Computed values

compound	functional	remark	activation enthalpy at 298 K (one step) [kJ/mol]
gas-phase reaction BMe2(NHiPr) → BHMe2 + HN=CMe2	CCSD(T)//PBE0-D3(BJ)	not checked against measurements	220.2
the gas-phase reaction InMe2(NEt2) → InHMe2 + EtN=CHMe	CCSD(T)//PBE0-D3(BJ)	not checked against measurements	124.1